First-principles data

Q: What does r2SCAN linear response, Monte Carlo give for L12 MnPt3 (Pm-3m) (transition: Curie)?
A: The Curie point from linear-response theory is 330 K.
Experimentally, it has a Curie temperature of 370 K (L1_2 (Cu3Au type), ordered state, approximate).

Task: estimate the r2SCAN linear response, Monte Carlo result for Fe4Ni (I4/m, No. 87) (transition: Curie).
Answer: Curie point from linear-response theory 1852 K

Task: estimate the r2SCAN linear response, Monte Carlo result for TiZn2 Laves phase (transition: Curie).
Answer: Curie point from linear-response theory 386 K